Computed values

RPBE ΔSCF on r2SCAN+rVV10 geometries run on bare W(110), surface W atom (bonded to 10 W, and to O of the adsorbate; level with the adsorbate-free surface's top heavy atom; one of 2 alike) beside the adsorbed product of the step OH* → O* + H* (earlier: OH is adsorbed alone), coverage 0.88 per nm² (remark: its lab check passed, but had no case like this; the product may have lower forms) finished: W 4f7/2 binding energy (referenced to the Fermi level, calibrated to one measured line) = 31.31 eV, W 4f7/2 CLS relative to the substrate component = -0.09 eV